DFT results

## diffusion of the Si vacancy along the (114)[1-10] symmetric tilt grain boundary in C11b WSi2
PBEsol results
remark: not checked against measurements
segregation energy from the same defect in bulk WSi2 (negative if bound): -1.70 eV

## diffusion of the pair of substitutional Sb and a vacancy on Si sites along the coincidence interface of tetragonal WSi2(110) with Ti-terminated TiN(111), 4:9 lattice match, 0.2° rotation, strains of 1.2% and 0.4% in TiN
RPBE results
remark: the same calculation in r2SCAN missed its lab check; an idealized interface
segregation energy from the same defect in bulk WSi2 (negative if bound): -1.00 eV